At the DFT-HSE06 level, Ga on P's site in zinc-blende InP [F-43m] (charge +3, spin 1/2, about Cs symmetry, nucleus: P with 4 In at 2.56 to 2.59 Å, 3.21 Å from the atom with the most spin, mean of 2 alike) (remark: this charge is never the stable one; the isotropic part lacks core polarization) shows a ³¹P HFC Axx (principal value of smallest magnitude) of 86.9 MHz, a ³¹P principal hyperfine coupling constant (intermediate in magnitude) of 88.7 MHz and a ³¹P principal hyperfine coupling constant (largest in magnitude) of 175 MHz.
According to DFT-HSE06, Ge on P's site in zinc-blende GaP [F-43m] (charge 0, spin 1/2, about C1 symmetry, nucleus: P with 4 Ga at 2.36 to 2.38 Å, 3.89 Å from the atom with the most spin) (remark: sensitive to the k-mesh; the isotropic part lacks core polarization) has a ³¹P HFC Axx (principal value of smallest magnitude) of 3.44 MHz, a ³¹P principal hyperfine coupling constant (intermediate in magnitude) of 5.55 MHz and a ³¹P principal hyperfine coupling constant (largest in magnitude) of 73.1 MHz.